First-principles data

* BaTiF6 (R-3m), +1.2% uniaxial strain along [11-20]: DFT-r2SCAN lowest optical phonon at the zone centre (negative if imaginary) -31.68 cm⁻¹, mean electronic relative permittivity 2.520, long-wavelength refractive index (mean over directions) 1.588
* Ga₆P₃As₂Sb (P4̄m2): DFT-r2SCAN volume 22.4 Å³ per atom
* Sn₂SiGeO₈ (I4̄m2): DFT (LDA) (remark: without LO-TO splitting) top optical phonon 966 cm⁻¹
* RuInAgH₆ (P312): RPA@r2SCAN energy of formation 0.19 eV per atom
* Pt₂LaGe₂ (I4/mmm): r2SCAN+rVV10+SOC density of states within about 0.2 eV of the Fermi level 0.566 states/eV per atom
* Ca₆Ge₂O (Fm3̄m), on the lattice of Ca6Sn2O: DFT-PBEsol (remark: without LO-TO splitting) top optical phonon 313 cm⁻¹
* Pt₂InSi₂ (C2/m): DFT-PBEsol elastic Debye temperature 293.6 K
* Rh2PdSb (I4/mmm): DFT-r2SCAN volume 15.4 Å³ per atom
* NiRhAl₄ (I422): DFT-HSE06 energy of formation -0.68 eV per atom
* Cu2AlGaTe4 (I-4): DFT-HSE06 lattice constant a 6.068 Å, lattice constant c 12.02 Å, density 5.511 g/cm³, mean distance to the nearest neighbour 2.609 Å
* Heusler NbCo2Al (Fm-3m), +0.8% biaxial strain in the (001) plane: DFT-r2SCAN (remark: without LO-TO splitting) top optical phonon 326 cm⁻¹
* Cu5Si (P-62m), -3% uniaxial strain along [11-20]: DFT-PBEsol density of states within about 0.2 eV of the Fermi level 0.293 states/eV per atom, energy relative to the unstrained cell 4.032 meV/atom, uniaxial stress, positive in tension -3.133 GPa
* Al₃Rh₂Mn (P4/mmm), on the lattice of MnCo2Al3: DFT-r2SCAN (remark: without LO-TO splitting) top optical phonon 463 cm⁻¹
* Pt₂VTa (P4/mmm): r2SCAN+SOC volume 15.0 Å³ per atom
* Hf2ZrPt3Ni3Zn3 (Imm2): DFT-HSE06 volume 15.3 Å³ per atom
* AgCuSiSe₃ (P2₁): DFT-PBEsol (remark: doubtful) mean electronic relative permittivity 10.99, long-wavelength refractive index (mean over directions) 3.315
* Pb₂Fe (Fmmm): DFT (LDA) net moment 0.00 μB per atom
* NiAs-type MgSe (P63/mmc), +3% biaxial strain in the (0001) plane: HLE17 calculated smallest direct gap 2.599 eV [measured: unstrained MgSe (zinc blende, F-43m): band gap = 4.05 eV (300 K)]
* Al₂CaSe₃S (Ccc2): DFT-PBEsol bulk modulus 39 GPa
* SrO₂ (C2/c), -2.25% biaxial strain in the (001) plane: DFT-r2SCAN lowest optical phonon at the zone centre (negative if imaginary) 107.0 cm⁻¹
* AlB2-type YB2 (P6/mmm): MS-PBEl energy of formation -0.58 eV per atom
* Zn₂Cd₄SeS₃Te₂ (C2): DFT-r2SCAN volume 26.7 Å³ per atom
* InRh₃Ca₂ (R3̄m): MS-B86bl density of states within about 0.2 eV of the Fermi level 0.671 states/eV per atom
* AuNCO (Cmcm): HSE06+D3 volume 16.3 Å³ per atom
* YCdRbF₆ (P312): r2SCANh calculated smallest direct gap 6.875 eV
* RuSn₄P₄ (P1): DFT-HSE06 density 5.910 g/cm³, mean distance to the nearest neighbour 2.474 Å, lattice constant a 5.413 Å, lattice constant b 6.134 Å, lattice constant c 6.743 Å, mean distance from Sn to its 4 nearest neighbours 2.578 Å
* CdBaOSe (P6₃mc), +1.5% biaxial strain in the (0001) plane, other dimensions held: r2SCAN+D4 lowest optical phonon at the zone centre (negative if imaginary) 40.39 cm⁻¹, mean electronic relative permittivity 4.947, long-wavelength refractive index (mean over directions) 2.224, birefringence (extraordinary less ordinary index) -0.229
* infinite-layer FeCaO₂ (P4/mmm): r2SCAN+rVV10 density of states within about 0.2 eV of the Fermi level 0.293 states/eV per atom, mean Fermi velocity 3.854 10⁵ m/s, spin polarisation near the Fermi level -64.70 %, largest spin moment on one atom 3.215 μB
* ScSr₂SbO₆ (I4/m), +1.6% biaxial strain in the (110) plane: LDA (VWN) calculated band gap 3.52 eV
* SrPdH2 (R-3m): BEEF-vdW calculated smallest direct gap 0.941 eV
* AgGa2Ge5 (Fmmm): DFT-HSE06 (remark: doubtful: it relaxed to a cell whose proportions differ from the given one's by over 8%) volume 18.7 Å³ per atom
* Zr2TaNbO8F2 (P2), +2.25% biaxial strain in the (001) plane: DFT-PBEsol (remark: without LO-TO splitting) top optical phonon 896 cm⁻¹